Computed values

r²SCAN+rVV10 run on Y(O2)F (P-6m2), (0001) surface (remark: perhaps lowered by a distortion) finished: surface energy = 0.39 J m⁻²
DFT-r2SCAN run on Ba4O19Re6 (I23, #197), (321) slab finished: surface energy = 1.06 J m⁻²
DFT-r2SCAN run on Cr2B5 (P-3m1), (01-12) surface finished: surface energy = 2.51 J m⁻²
r²SCAN+rVV10 run on S3Sn2Th3 (I4/mmm, #139), (110) slab finished: surface energy = 1.05 J m⁻²
r²SCAN+rVV10 run on GaGeLiSe4 (I-4, #82), (101) slab (remark: may be polar) finished: surface energy = 0.56 J m⁻²
r²SCAN+rVV10 run on ordered AlSb0.75As0.25 (P-43m, #215), (331) slab (remark: may be polar) finished: surface energy = 0.96 J m⁻²
DFT-r2SCAN run on BeMoO4 (beryllium molybdate) (P3121, #152), (01-12) slab finished: surface energy = 0.52 J m⁻²
r²SCAN+rVV10 run on YTe3 (yttrium tritelluride) (I41/amd, #141), (001) slab finished: surface energy = 0.19 J m⁻²
DFT-r2SCAN run on Mg2Pd (P6222, #180), (11-20) slab finished: surface energy = 0.98 J m⁻²
r²SCAN+rVV10 run on CuAu-I In0.5Al0.5As, (100) slab finished: surface energy = 0.83 J m⁻²
DFT-r2SCAN run on TiNiPd2 (Cmcm), (010) surface, no spin finished: surface energy = 2.10 J m⁻²
DFT-r2SCAN run on Cs3Cu4Ge4Se12Tl (P4cc, #103), (100) slab finished: surface energy = 0.13 J m⁻²
r²SCAN+rVV10 run on Be2SiTe4 (I-4, #82), (103) slab (remark: may be polar) finished: surface energy = 0.59 J m⁻²
DFT-r2SCAN run on BaGa2Si4 (Fddd, #70), (031) slab finished: surface energy = 0.83 J m⁻²
DFT-r2SCAN run on ordered Ga0.5Al0.5F3 (R32, #155), (10-14) slab finished: surface energy = 0.98 J m⁻²
r²SCAN+rVV10 run on MgI2 (magnesium iodide) (Ibam, #72), (120) slab (remark: perhaps lowered by a distortion) finished: surface energy = 0.09 J m⁻²